scalar-relativistic Hartree-Fock run on isolated neutral Rb–Nb atom pair, lowest electronic state found, head-on collision, by centre-of-mass energy (remark: not checked against measurements) finished: turning-point distance for a collision energy of 1000 eV = 0.643 Å, turning-point distance for a collision energy of 3000 eV = 0.4619 Å